{"compound": "rhombohedral As2Te3", "system": "+2.4% uniaxial strain along [0001]", "method": "HSE06+D3", "calculated bandgap energy [eV]": 0.50, "observed": "unstrained As2Te3 (amorphous): optical gap = 0.82 eV (298 K, Tauc gap)"}
{"compound": "Ru2Ir9Co", "space_group": "P4/mmm", "system": "at 4.5 GPa", "method": "DFT (LDA)", "magnetization M [μB per atom]": 0.00}
{"compound": "Ge2Sn7C", "space_group": "Imm2", "method": "vdW-DF2", "density of states within about 0.2 eV of the Fermi energy [states/eV per atom]": 0.261}
{"compound": "C7H4Cl2O", "space_group": "P21", "system": "at 2 GPa", "method": "r2SCAN+D3(BJ)", "calculated lowest direct bandgap [eV]": 2.623}
{"compound": "Zr2WReS8", "space_group": "Pmm2", "method": "r2SCAN+rVV10", "longest Re bond length in the first coordination shell [Å]": 2.411}
{"compound": "TiCuAu", "space_group": "P6/mmm", "method": "PET-OMAD-S (machine-learned potential)", "cell volume per atom [Å3/atom]": 14.9}
{"compound": "Mg2ZrSnN4", "space_group": "P2/m", "method": "GLLB-SC", "calculated bandgap energy [eV]": 3.06}
{"compound": "Cr4SnS8", "space_group": "F-43m", "system": "spins tetrahedral", "method": "DFT (LDA)", "largest atomic spin magnetic moment [μB]": 2.368, "total energy with respect to the solution started from parallel spins [meV per Cr atom]": 20.55}
{"compound": "ordered CdAlSi0.5Ge0.5O4F", "space_group": "C2", "method": "mBJ", "calculated lowest direct bandgap [eV]": 5.062}
{"compound": "AgC4N3", "space_group": "Ima2", "system": "+1.6% biaxial strain in the (010) plane, other dimensions held", "method": "r2SCAN+D3(BJ)", "remark": "doubtful", "harmonic mean of the directional hole effective masses [m_e]": 2.908}
{"compound": "Ni2CuSn4", "space_group": "R-3m", "method": "DFT (r2SCAN)", "cell volume per atom [Å3/atom]": 18.7}
{"compound": "MoRh8", "space_group": "I4/mmm", "method": "PET-OMAD-S (machine-learned potential)", "lowest optical-branch frequency at the BZ center (negative for an imaginary mode) [cm-1]": 141.7}
{"compound": "VFe2Al", "space_group": "Fm-3m", "method": "DFT (PBEsol)", "remark": "without LO-TO splitting", "highest phonon wavenumber at q = 0 (without LO–TO splitting) [cm-1]": 390}
{"compound": "Sn3F8", "space_group": "P21/c", "method": "hybrid DFT (HSE06)", "calculated lowest direct bandgap [eV]": 4.639}
{"compound": "ScNiCr2O6", "space_group": "R3", "system": "-1.2% uniaxial strain along [11-20]", "method": "MACE-MPA-0 (machine-learned potential)", "cell volume per atom [Å3/atom]": 10.4}
{"compound": "CuAuAgIn", "space_group": "I-4m2", "system": "at 6 GPa", "method": "DFT (PBEsol)", "cell length a [Å]": 4.635, "c-axis lattice parameter [Å]": 5.897, "calculated density [g/cm³]": 12.67, "mean distance to the closest neighbouring atom [Å]": 2.747, "mean bond length between the Cu site and its 14 nearest neighbours [Å]": 2.927}
{"compound": "TiO", "space_group": "F-43m", "method": "DFT (PBEsol)", "magnetization M [μB per atom]": 0.06}
{"compound": "WS2", "system": "2D slab, +0.5% biaxial strain in its plane", "method": "DFT (r2SCAN)", "lowest optical-branch frequency at the BZ center (negative for an imaginary mode) [cm-1]": 293.2}
{"compound": "Rb3TaTe4", "space_group": "I-43m", "method": "DFT (PBEsol)", "E_form [eV/atom]": -0.71}
{"compound": "Ti7W6", "space_group": "R-3m", "method": "DFT (r2SCAN)", "calculated density [g/cm³]": 10.82, "mean distance to the closest neighbouring atom [Å]": 2.670, "cell length a [Å]": 5.213, "c-axis lattice parameter [Å]": 28.14, "mean bond length between the W site and its 12 nearest neighbours [Å]": 2.837}
{"compound": "Ge4SiC", "space_group": "P3m1", "system": "at 5 GPa", "method": "DFT (PBEsol)", "calculated bandgap energy [eV]": 0.00}
{"compound": "Ti3NbC2N2", "space_group": "R3m", "system": "-3% uniaxial strain along [11-20]", "method": "vdW-DF-cx", "density of states within about 0.2 eV of the Fermi energy [states/eV per atom]": 0.367}
{"compound": "In6Te2Se3S", "space_group": "P3m1", "method": "SevenNet-0+D3(BJ) (machine-learned potential)", "cell volume per atom [Å3/atom]": 30.4}
{"compound": "Ti6Ga2C", "space_group": "P4/mmm", "method": "AM05", "density of states within about 0.2 eV of the Fermi energy [states/eV per atom]": 1.036}
{"compound": "KMgBiI6", "space_group": "P312", "system": "+0.5% biaxial strain in the (0001) plane", "method": "PBEsol+D3(BJ)", "calculated bandgap energy [eV]": 2.80}
{"compound": "CoRh3Bi4S4", "space_group": "R3", "method": "DFT (r2SCAN)", "cell volume per atom [Å3/atom]": 19.2}
{"compound": "LiGaC4N4", "space_group": "P-43m", "method": "DFT (PBEsol)", "cell volume per atom [Å3/atom]": 20.8}
{"compound": "NpO2F2", "space_group": "R-3m", "method": "r2SCAN+D3(BJ)", "magnetization M [μB per atom]": 0.20}
{"compound": "GeAs2", "space_group": "Pa-3", "method": "DFT (r2SCAN)", "cell volume per atom [Å3/atom]": 20.8}
{"compound": "AuIn", "space_group": "Pnma", "system": "+3.6% uniaxial strain along [100]", "method": "MACE-MPA-0 (machine-learned potential)", "cell volume per atom [Å3/atom]": 22.2}
{"compound": "pseudowollastonite-type SrSiO3", "system": "+2.4% uniaxial strain along [010]", "method": "hybrid DFT (HSE06)", "calculated bandgap energy [eV]": 6.35}
{"compound": "ordered Ga0.625Al0.375Sb", "space_group": "Amm2", "method": "DFT (PBEsol)", "E_form [eV/atom]": -0.12}